Calculated properties

According to HSE06@PBE, the (101) surface of NaReO4 (space group I41/a) (9.8 Å film) has an ionization potential of 8.24 eV.